[r2SCAN meta-GGA] PbGaI5 (P4/n): largest principal effective mass of holes = 3.67 m_0, hole DOS mass = 2.37 m_0, splitting between the top two valence bands at the VBM = 0.00 eV, minimum splitting between the top two valence bands near the VBM = 0.00 eV, limited DOS effective mass of electrons = 1.92 m_0
[r2SCAN meta-GGA] kesterite Cu2ZnGeS4 (I-4): largest principal effective mass of holes = 1.01 m_0, splitting between the top two valence bands at the VBM = 0.09 eV, closest approach in energy of the next band to the lowest conduction band in the vicinity of the CBM = 1.12 eV, minimum splitting between the top two valence bands near the VBM = 0.03 eV, heaviest directional mass among electrons and holes = 1.01 m_0
[r2SCAN+rVV10] Rb2HfI6 (P2_1/c): largest principal effective mass of holes = 2.52 m_0, splitting between the top two valence bands at the VBM = 0.04 eV, closest approach in energy of the next band to the lowest conduction band in the vicinity of the CBM = 0.00 eV, minimum splitting between the top two valence bands near the VBM = 0.00 eV, energy of the lowest opposite-spin conduction state above the conduction band minimum = 0.00 eV, absolute VBM offset between spin channels = 0.00 eV
[r2SCAN meta-GGA] InCrGeS4 (P2/m): largest principal effective mass of holes = 2.17 m_0, splitting between the top two valence bands at the VBM = 0.73 eV, closest approach in energy of the next band to the lowest conduction band in the vicinity of the CBM = 0.39 eV, minimum splitting between the top two valence bands near the VBM = 0.56 eV
[r2SCAN+rVV10] alpha-SnWO4: largest principal effective mass of holes = 3.75 m_0, splitting between the top two valence bands at the VBM = 0.21 eV, closest approach in energy of the next band to the lowest conduction band in the vicinity of the CBM = 0.00 eV, minimum splitting between the top two valence bands near the VBM = 0.00 eV, energy of the lowest opposite-spin conduction state above the conduction band minimum = 0.00 eV, absolute VBM offset between spin channels = 0.00 eV
[r2SCAN meta-GGA] LiNbO3-type ZnGeO3: largest principal effective mass of holes = 4.52 m_0, splitting between the top two valence bands at the VBM = 0.00 eV, closest approach in energy of the next band to the lowest conduction band in the vicinity of the CBM = 3.69 eV, minimum splitting between the top two valence bands near the VBM = 0.00 eV
[r2SCAN+rVV10] BaYAgSe3 (Cmcm): largest principal effective mass of holes = 1.13 m_0, splitting between the top two valence bands at the VBM = 0.08 eV, closest approach in energy of the next band to the lowest conduction band in the vicinity of the CBM = 0.31 eV, minimum splitting between the top two valence bands near the VBM = 0.00 eV, energy of the lowest opposite-spin conduction state above the conduction band minimum = 0.00 eV, absolute VBM offset between spin channels = 0.00 eV
[r2SCAN+rVV10] Ge4Te3I2 (Cm): largest principal effective mass of holes = 1.69 m_0, splitting between the top two valence bands at the VBM = 0.48 eV, closest approach in energy of the next band to the lowest conduction band in the vicinity of the CBM = 0.03 eV, minimum splitting between the top two valence bands near the VBM = 0.27 eV, mean valence-band hole mass parallel to the layers = 0.19 m_0
[r2SCAN+rVV10] InTe (P6_3/mmc): largest principal effective mass of holes = 1.07 m_0, splitting between the top two valence bands at the VBM = 1.01 eV, closest approach in energy of the next band to the lowest conduction band in the vicinity of the CBM = 0.48 eV, minimum splitting between the top two valence bands near the VBM = 0.87 eV; vs experimental value: InTe (tetragonal, I4/mcm): hole mass = 0.26 m_e
[r2SCAN meta-GGA] Sr3SnS4 (Fmm2): largest principal effective mass of holes = 3.47 m_0, splitting between the top two valence bands at the VBM = 2.15 eV, closest approach in energy of the next band to the lowest conduction band in the vicinity of the CBM = 0.01 eV, minimum splitting between the top two valence bands near the VBM = 1.97 eV, heaviest directional mass among electrons and holes = 3.71 m_0
[a calculation of effective masses (r2SCAN on HSE06's structure, without spin-orbit coupling)] low-pressure Mg3BN3 (remark: or more): largest principal effective mass of holes = 50 m_0
[r2SCAN meta-GGA] AlCr3N4 (Pm-3m): largest principal effective mass of holes = 0.96 m_0, splitting between the top two valence bands at the VBM = 0.44 eV, closest approach in energy of the next band to the lowest conduction band in the vicinity of the CBM = 0.00 eV, minimum splitting between the top two valence bands near the VBM = 0.30 eV
[r2SCAN meta-GGA] FeGaN2 (I-42d): largest principal effective mass of holes = 7.09 m_0, splitting between the top two valence bands at the VBM = 0.64 eV, closest approach in energy of the next band to the lowest conduction band in the vicinity of the CBM = 0.04 eV, minimum splitting between the top two valence bands near the VBM = 0.29 eV
[r2SCAN meta-GGA] NaCuO2 (C2/m): largest principal effective mass of holes = 19.13 m_0, hole DOS mass = 5.50 m_0, splitting between the top two valence bands at the VBM = 1.47 eV, minimum splitting between the top two valence bands near the VBM = 0.88 eV
[r2SCAN meta-GGA] Cd5Se4I2 (Pm): largest principal effective mass of holes = 19.26 m_0, splitting between the top two valence bands at the VBM = 0.10 eV, closest approach in energy of the next band to the lowest conduction band in the vicinity of the CBM = 1.30 eV, minimum splitting between the top two valence bands near the VBM = 0.03 eV
[r2SCAN+rVV10] PbCN2 (P2_1/m): largest principal effective mass of holes = 2.22 m_0, splitting between the top two valence bands at the VBM = 0.69 eV, closest approach in energy of the next band to the lowest conduction band in the vicinity of the CBM = 1.87 eV, minimum splitting between the top two valence bands near the VBM = 0.28 eV, smallest effective mass of holes parallel to the layers = 0.32 m_0, ratio of largest to smallest in-plane hole effective mass = 3.3